DFT results

[r²SCAN+rVV10] La4GeP2Se [P2/m]: B0 = 72 GPa
[r2SCAN] ordered Mg1.5Zn0.5Pd [P4/mmm]: B0 = 83 GPa
[r2SCAN] MnAgAl2 [P4/mmm]: B0 = 107 GPa
[r2SCAN] Sc6BiAs2P3 [C2/m]: B0 = 91 GPa
[r2SCAN] α-LiPrW2O8: B0 = 83 GPa
[r2SCAN] NaP [P2_12_12_1]: B0 = 30 GPa
[r2SCAN] Cs2KScF6 [Fm-3m]: B0 = 38 GPa
[r²SCAN+U] BaNi(SeO4)2 [R-3]: B0 = 55 GPa
[r2SCAN] PbO2 [I4/m]: B0 = 74 GPa; vs measured: PbO2 (rutile type, P42/mnm): bulk modulus = 175 GPa
[r²SCAN+rVV10] ordered CdTe0.75S0.25 [Pmn2_1]: B0 = 47 GPa
[r²SCAN+rVV10] Bi3SbSe3 [P2_1/m]: B0 = 26 GPa
[r²SCAN+U] ZrTaVO6 [P42nm]: B0 = 223 GPa
[r2SCAN] Na2P2S6 [P2_1/m]: B0 = 13 GPa
[r²SCAN+rVV10] 1T-NbTe2: B0 = 34 GPa
[r2SCAN] Pd5HgAs [P4/mmm]: B0 = 155 GPa
[r²SCAN+U] InMoO4 [Cmmm]: B0 = 209 GPa